Computed values

Within r²SCAN+rVV10, the Mo3Si(110) (Pm-3n)/AlInP2(100) (P-4m2) [zincblende (110)] interface is found to have a shortest interfacial contact distance of 2.37 Å and an interfacial dipole shift of -0.827 eV. the ScAs(100) (Fm-3m)/NbB(010) (Cmcm) interface was studied in r²SCAN+rVV10, where its work per unit area to separate the interface into two free surfaces equals 2.77 J/m2, its shortest interfacial contact distance equals 2.56 Å and its contact potential difference Φ(ScAs) − Φ(NbB) equals 0.231 eV. R-3m PtCoO2(01-12) on Amm2 BaTiO3(010) was studied in r²SCAN+rVV10 (remark: this method failed a lab check: work of separation), where its work per unit area to separate the interface into two free surfaces equals 0.898 J/m2. Within r²SCAN+rVV10 with HSE06 band edges, the Au(001)/andalusite-structured Al2SiO5(101) interface is found to have an n-type Schottky barrier of 3.53 eV. Fddd Ag2SeO4(011) on Pm-3m BaZrO3(110) was studied in r²SCAN+rVV10, where its work per unit area to separate the interface into two free surfaces equals 1.38 J/m2, its shortest interfacial contact distance equals 2.17 Å and its interfacial dipole shift equals -0.288 eV. Within r²SCAN, the In–GaSb(110) interface is found to have an interfacial energy γ of 0.233 J/m2. a film of Li3Sb(111) (Fm-3m) on Al2O3(01-12) (R-3c), fit 2 was studied in r²SCAN+rVV10 with HSE06 band edges, where its hole barrier from Li3Sb into Al2O3 equals 5.01 eV and its electron barrier from Al2O3 into Li3Sb equals -2.16 eV. a film of ScVO4(100) (I4_1/amd) on In5Cl9(10-11) (R-3c) was studied in r²SCAN+rVV10 with HSE06 band edges, where its hole barrier from ScVO4 into In5Cl9 equals -1.63 eV and its electron barrier from In5Cl9 into ScVO4 equals -1.17 eV. the Ag(111) (Fm-3m)/CuGaO2(11-20) (R-3m) interface, fit 3 was studied in r²SCAN+rVV10 (remark: this method failed a lab check: work of separation), where its work per unit area to separate the interface into two free surfaces equals 1.24 J/m2. Within r²SCAN+rVV10, the InGaN2(010) (Pmc2_1) [wurtzite (10-10)]/HgCdO2(100) (C2/m) interface, fit 2 is found to have a work per unit area to separate the interface into two free surfaces of 0.985 J/m2, a shortest interfacial contact distance of 1.49 Å and an interfacial dipole shift of -0.486 eV. P63/mmc BN(0001) on P-3m1 La2O3(0001) was studied in r²SCAN+rVV10, where its work per unit area to separate the interface into two free surfaces equals 0.511 J/m2, its shortest interfacial contact distance equals 1.52 Å and its interfacial dipole shift equals 0.725 eV. I4/mmm In(101) on P63/mmc ZrNi3(0001) was studied in r²SCAN+rVV10, where its work per unit area to separate the interface into two free surfaces equals 2.71 J/m2, its shortest interfacial contact distance equals 2.59 Å and its contact potential difference Φ(In) − Φ(ZrNi3) equals -0.772 eV. Mg3MoO6 (space group R-3) (partner: Ag(001)) was studied in r²SCAN, where its W_adh with Ag(001) (DFT, r²SCAN) equals 0.50 J/m2, its wetting ratio Wad/2γ with Ag(001) (r²SCAN) equals 0.25 and its interface energy γ_int with the (001) face of silver from r²SCAN equals 1.59 J/m2. P-6m2 LiPd(10-10) on Pm-3m KMgH3(110) was studied in r²SCAN+rVV10, where its shortest interfacial contact distance equals 1.74 Å and its interfacial dipole shift equals 1.32 eV. Within r²SCAN+rVV10, the 2D heterostructure Mo0.25W0.75S2/WSTe is found to have a binding energy between the layers of 18.3 meV/Å^2, an interlayer spacing of 3.68 Å and a dipole-induced potential step at the interface of 0.105 eV. a film of CoAl2O4(110) (Fd-3m) on Ge3N4(10-10) (P31c) was studied in r²SCAN+rVV10 with HSE06 band edges, where its hole barrier from CoAl2O4 into Ge3N4 equals -0.897 eV and its electron barrier from Ge3N4 into CoAl2O4 equals 0.368 eV.